Computed values

| formula | symmetry | functional | result |
|---|---|---|---|
| Sn2AlBa2 | C2/m, #12 | DFT (r2SCAN) | Ba 5d contribution to N(E_F) in states per eV per Ba atom 0.48; Al 3p contribution to N(E_F) in states per eV per Al atom 0.33; Sn 5s contribution to N(E_F) in states per eV per Sn atom 0.020; Sn 5p contribution to N(E_F) in states per eV per Sn atom 0.39 |
| InBiS2 | R-3m, #166 | r2SCAN+rVV10 | Bi 6s contribution to N(E_F) in states per eV per Bi atom 0.002; Bi 6p contribution to N(E_F) in states per eV per Bi atom 0.010; In 5s contribution to N(E_F) in states per eV per In atom 0.009; In 5p contribution to N(E_F) in states per eV per In atom 0.006; S 3p contribution to N(E_F) in states per eV per S atom 0.006 |
| Ta2MnAl3 | R-3m | DFT (r2SCAN) | Ta 5d contribution to N(E_F) in states per eV per Ta atom 0.70; Mn 3d contribution to N(E_F) in states per eV per Mn atom 0.92; Al 3p contribution to N(E_F) in states per eV per Al atom 0.13 |
| MnCa2B10 | Pbam, #55 | DFT (r2SCAN) | Ca 3d contribution to N(E_F) in states per eV per Ca atom 0.028; Mn 3d contribution to N(E_F) in states per eV per Mn atom 0.13; B 2p contribution to N(E_F) in states per eV per B atom 0.040 |
| Au4SiSb | P-1, #2 | DFT (r2SCAN) | Au 5d contribution to N(E_F) in states per eV per Au atom 0.081; Si 3p contribution to N(E_F) in states per eV per Si atom 0.29; Sb 5s contribution to N(E_F) in states per eV per Sb atom 0.010; Sb 5p contribution to N(E_F) in states per eV per Sb atom 0.58 |
| GaCu14Mg | Amm2, #38 | DFT (r2SCAN) | Cu 3d contribution to N(E_F) in states per eV per Cu atom 0.11; Ga 4s contribution to N(E_F) in states per eV per Ga atom 0.086; Ga 4p contribution to N(E_F) in states per eV per Ga atom 0.51 |
| Mo2Si | I4/mcm, #140 | DFT (r2SCAN) | Mo 4d contribution to N(E_F) in states per eV per Mo atom 0.96; Si 3p contribution to N(E_F) in states per eV per Si atom 0.11 |
| Mn2Tl3KCl9 | P-3m1, #164 | r2SCAN+U+rVV10 | Tl 6s contribution to N(E_F) in states per eV per Tl atom 0.00; Tl 6p contribution to N(E_F) in states per eV per Tl atom 0.00; Mn 3d contribution to N(E_F) in states per eV per Mn atom 0.38; Cl 3p contribution to N(E_F) in states per eV per Cl atom 0.16 |
| Cu2AuGe4 | C2/m | DFT (r2SCAN) | Cu 3d contribution to N(E_F) in states per eV per Cu atom 0.14; Au 5d contribution to N(E_F) in states per eV per Au atom 0.12; Ge 4s contribution to N(E_F) in states per eV per Ge atom 0.094; Ge 4p contribution to N(E_F) in states per eV per Ge atom 0.39 |
| Sn2ScY2 | P4/mbm, #127 | DFT (r2SCAN) | Y 4d contribution to N(E_F) in states per eV per Y atom 0.77; Sc 3d contribution to N(E_F) in states per eV per Sc atom 1.35; Sn 5s contribution to N(E_F) in states per eV per Sn atom 0.019; Sn 5p contribution to N(E_F) in states per eV per Sn atom 0.30 |
| Ta10LaBa4O30 | Imm2, #44 | DFT (r2SCAN) | Ba 5d contribution to N(E_F) in states per eV per Ba atom 0.011; La 5d contribution to N(E_F) in states per eV per La atom 0.063; La 4f contribution to N(E_F) in states per eV per La atom 0.044; Ta 5d contribution to N(E_F) in states per eV per Ta atom 0.40; O 2p contribution to N(E_F) in states per eV per O atom 0.010 |
| Zn11MgCa | C2/m, #12 | DFT (r2SCAN) | Ca 3d contribution to N(E_F) in states per eV per Ca atom 0.62; Zn 3d contribution to N(E_F) in states per eV per Zn atom 0.006 |